Formula  Space group  Theory  Result
MgTi3O4  C2/m  r2SCAN+U  atomic volume 10.7 Å³ per atom
tetragonal InOsO4  I41md  DFT-HSE06  maximum local magnetic moment 1.28 μ_B; magnetization 0.00 T; energetic preference for ferromagnetism over the lowest-lying alternative ordering -150 meV per magnetic atom
monoclinic LaHfO2(AsO4)  P21/c  r2SCAN+rVV10  atomic volume 13.2 Å³ per atom
monoclinic tritin tetroxide  P21/c  r2SCAN+U+rVV10  net magnetization 0.00 μB/atom
orthorhombic Fe2Ti8O19  Amm2  r2SCAN+U  heat of formation -2.96 eV/atom
CuTe2Cl  P21/c  DFT-r2SCAN  heat of formation -0.36 eV/atom
monoclinic Ni2FeF7  P21  r2SCAN+U  atomic volume 11.7 Å³ per atom
ScZr3N5  P-1  DFT-r2SCAN  atomic volume 13.1 Å³ per atom